DFT results

Calculations on magnesium zinc oxide (MgZnO2) [No. 12] with PBE yield a cell volume per atom of 9.9 A^3/atom.

With PET-OMat-S (machine-learned potential), we obtain for magnesium cadmium zinc selenide (MgCdZn3Se5) [No. 160] a lowest ω_opt(Γ) (< 0 if imaginary) of 30.08 cm⁻¹.